Crystal  Symmetry  Functional  Result
cubic GaCu6Ca12  No. 204  r2SCAN  d_NN(Cu–Cu) 2.37 angstrom; d_NN(Ca–Cu) 2.92 angstrom; d_NN(Ca–Ga) 3.56 angstrom
Li2SrCaSb2  P-3m1  r2SCAN+rVV10  d_NN(Li–Sb) 2.76 angstrom; d_NN(Li–Ca) 3.15 angstrom; d_NN(Sr–Sb) 3.47 angstrom
trigonal Er2O2S (erbium oxysulphide)  No. 164  r2SCAN  d_NN(Er–O) 2.23 angstrom; d_NN(Er–S) 2.84 angstrom
rhombohedral Zn2BiKCl8  No. 148  r2SCAN+rVV10  d_NN(Zn–Cl) 2.18 angstrom; d_NN(Bi–Cl) 2.72 angstrom; d_NN(K–Cl) 3.57 angstrom